| compound | space group | system | functional | remark | result | measured |
|---|---|---|---|---|---|---|
| ZrRhPdAl | I-4m2 | neutral zirconium vacancy (V_Zr), 32-atom supercell, referenced to the pure elements | MACE-MPA-0 (machine-learned potential) | - | formation energy E_f 2.36 eV | - |
| (010)-oriented Pt5PdGe2Si surface | Amm2 | 17.1 Å thick film | r2SCAN+D3(BJ) | doubtful: it includes the strain energy of another functional's geometry | surface formation energy 1.82 J m-2 | - |
| Zr4AuSnC2 | P-6m2 | neutral tin vacancy (V_Sn), 32-atom supercell | r²SCAN | - | electronic density of states near the Fermi level (within about 0.4 eV) 0.621 states/eV per atom | - |
| CdZn2S2Te | P3m1 | (11-20) surface, 8.1 Å film | WC | - | EA 3.68 eV | - |
| La3Pd3Ag3Al5Ga | P1 | pair arrangement: intermediate | r²SCAN | - | shortest Ga–Ga distance 4.544 Å | - |
| Ba5Ga5Sn | P-6m2 | mercury atom occupying a gallium lattice site (Hg_Ga) (3-fold site), substituted fraction x = 1/20 | rev-vdW-DF2 | doubtful: it includes the strain energy of another functional's geometry | substitution energy 0.06 eV | - |
| Mn7FePd6Ni2 | C2 | - | GGA-PBEsol | not the ground state | volume per atom 13.6 Å³ per atom | - |
| YSc2Al6 | P6/mmm | - | PET-OMat-S (machine-learned potential) | - | stiffness matrix element C44 69.61 GPa; polycrystalline Poisson's ratio ν (Hill average) 0.187; aggregate compressional wave velocity VP 7.020 km s⁻¹; transverse elastic wave velocity in the polycrystal 4.357 km s⁻¹; Debye temperature from elastic constants 533.6 K | - |
| (110)-oriented half-Heusler ZrRuSb surface | - | 6.6 Å thick film | r²SCAN | - | electronic density of states near the Fermi level (within about 0.2 eV) 1.035 states/eV per atom | - |
| (100)-oriented Ti2RuB2 surface | P4/mbm | 8.7 Å thick film | GGA-PBEsol | - | electronic density of states near the Fermi level (within about 0.2 eV) 0.726 states/eV per atom | - |
| ordered Ga0.25Al0.75P0.25Sb0.75 | R3m | - | HSE | - | electronic density of states near the Fermi level (within about 0.4 eV) 0.028 states/eV per atom | - |
| Ti2C | Fd-3m | - | r2SCAN-L | - | electronic density of states near the Fermi level (within about 0.4 eV) 0.540 states/eV per atom | - |
| RuPdZnGa | F-43m | (110) surface, 8.5 Å film | PET-MAD-S 1.6 (machine-learned potential) | - | surface formation energy 1.75 J m-2 | - |
| PdAuCu3 | C2/c | - | SevenNet-l3i5 (machine-learned potential) | without LO-TO splitting | maximum zone-center phonon frequency (no LO-TO splitting) 216 cm-1 | - |
| β-chromium heminitride | - | arsenic atom occupying a nitrogen lattice site (As_N) (site 1 of 2), doped with 11.1% arsenic | GGA-PBEsol | - | electronic density of states near the Fermi level (within about 0.4 eV) 0.996 states/eV per atom | - |
| (100)-oriented Ca3Ir2B surface | C2/c | 9.0 Å thick film | GGA-PBEsol | - | work function φ 3.17 eV | - |
| (11-20)-oriented CsMnInCl6 surface | P312 | 9.8 Å thick film | HSE | - | calculated band gap Eg 3.94 eV | - |
| Ca2TiO4 | Fddd | neutral Ti vacancy, 28-atom cell, from the pure elements | r²SCAN | doubtful: the run may have ended in a false, metastable or unconverged electronic or spin state | formation energy E_f 15.84 eV | - |
| YClBr2 | C2/m | freestanding sheet, 3-layer | optPBE-vdW | - | valence band maximum below the vacuum level 7.60 eV | - |
| keatite (SiO2) | P43212 | P substituting for Si (site 1 of 2), 1 in 12 | r²SCAN | doubtful | lattice constant c 8.779 Å; per-atom volume change ΔV/V0 -1.730 % | - |
| Cs2NaFeBr6 | I4/mmm | radium atom occupying a cesium lattice site (Ra_Cs), substituted fraction x = 1/6 | HSE | not the ground state; doubtful: the cell's symmetry or starting geometry may have kept it from a lower structure | calculated largest Eg near the Fermi energy 1.072 eV; calculated electronic gap between occupied and empty levels 0.000 eV | - |
| (0001)-oriented FeRh4Si2 surface | R-3m | 6.6 Å thick film | GGA-PBEsol | - | work function φ 4.55 eV | - |
| YbIr2 | Fd-3m | - | GGA-PBEsol | doubtful: two programs disagree under PBEsol | formation energy per atom -0.57 eV atom⁻¹ | - |
| (101)-oriented MnPt4Ni5 surface | P4/m | 9.2 Å thick film | GGA-PBEsol | - | surface formation energy 2.56 J m-2 | - |
| pyrite-type magnesium dioxide | - | calcium atom occupying a magnesium lattice site (Ca_Mg), substituted fraction x = 1/16 | r²SCAN | doubtful | substitution energy -0.20 eV | - |
| MoW2Al3O12 | C2/m | - | PBEsol+DMFT | - | largest screened d-shell local moment in the paramagnetic phase 0.682 μ_B; max. instantaneous d moment 1.611 μ_B | - |
| Mo4Ni3 | Cmmm | Mn substituting for Mo (15-fold site), 1 in 16 | GGA-PBEsol | doubtful: the cells may be in different spin or electronic states, so their differences needn't come from the stated change | electronic density of states near the Fermi level (within about 0.4 eV) 1.107 states/eV per atom | - |
| Sc3N2 | P-3m1 | C substituting for N, 1 in 14 | r²SCAN | - | substitution energy 2.39 eV | - |
| beryllium telluride | P4_2/mnm | iodine atom occupying a tellurium lattice site (I_Te), substituted fraction x = 1/16 | HSE | - | calculated largest Eg near the Fermi energy 2.592 eV; calculated electronic gap between occupied and empty levels 0.000 eV | undoped BeTe (zinc blende, F-43m): band gap = 2.8 eV (300 K, indirect, optical reflection) |
| Th2Al2C3 | Pnnm | (010) surface, 5.8 Å film | PET-MAD-S 1.6 (machine-learned potential) | - | surface formation energy 2.08 J m-2 | - |
| (110)-oriented PdAl4Si surface | I4_1/amd | 8.4 Å thick film | GGA-PBEsol | - | electronic density of states near the Fermi level (within about 0.2 eV) 0.366 states/eV per atom | - |
| (010)-oriented In2B2PAs3 surface | Cm | 3.7 Å thick film | DFT-LDA | - | valence band maximum below the vacuum level 5.39 eV | - |